r2SCAN+D3(BJ) predicts that P_S (site 3 of 4) in orthorhombic NbMo₃S₈ (niobium molybdenum sulfide) (space group Pmm2, no. 25) (12.5% P) has a unit cell dimension a of 3.231 Å, a b-axis lattice constant of 11.93 Å, a c of 5.609 Å, an average distance from the dopant site to its 3 nearest neighbors of 2.404 Å and a relative variation of the volume per atom of -1.011 %.
PBEsol predicts that Mg3Zn2CdS3Se3 (space group P31m) has a mean electronic dielectric constant ε_∞ of 5.561 and a n_∞ (orientational average) of 2.358.